Simulation summary

crystal & space group & functional & result \\
\hline
Ta3TeI4Cl3 & P3m1 & r²SCAN+rVV10 & calculated E$_{gap}$ 0.98 eV \\
Ba$_6$CaSr$_{12}$ & R-3 & DFT (r2SCAN) & magnetic moment per atom 0.00 μ_B/atom \\
F$_8$Li$_2$Rb$_3$V & P-3m1 & r²SCAN+U & nearest-neighbour Li–F distance 1.72 Å; nearest-neighbour V–F distance 1.94 Å; nearest-neighbour Rb–F distance 2.59 Å \\
Ga$_4$La$_2$ScZn$_3$ & P-4m2 & DFT (r2SCAN) & elastic stiffness C11 124 GPa; elastic stiffness C12 46.7 GPa; elastic stiffness C13 53.2 GPa; elastic stiffness C33 116 GPa; elastic stiffness C44 49.3 GPa; elastic stiffness C66 50.1 GPa \\